DFT results

ωB97X-D3(BJ) run on gaseous Nb(NtBu)(NEt2)2, name: (tert-butylimido)bis(diethylamido)niobium finished: center-to-ligand d_min(Nb–N) = 1.755 Å, longest Nb–N distance from the central atom to a ligand = 2.003 Å, smallest N–Nb–N bond angle = 112 deg, ∠(N–Nb–N)_max = 128 deg
r2SCAN+rVV10 run on Nb adatom on freestanding h-BN monolayer with one B vacancy and 3 O substituents on its rim, at the transition state for crossing the sheet finished: shortest Nb–N interatomic distance = 2.35 Å, energy penalty for distorting the sheet = 7.61 eV
PBE0-D3(BJ) run on gaseous [Nb(NMe2)5]2 finished: minimum Nb-N distance from the central atom to a ligand = 1.981 Å, largest Nb-N separation between central Nb and a ligand N = 2.042 Å, IAO atomic charge at the Nb center = 1.49 e, QTAIM atomic charge q(Nb) at the central atom = 2.52 e, interatomic distance between the two central atoms = 6.387 Å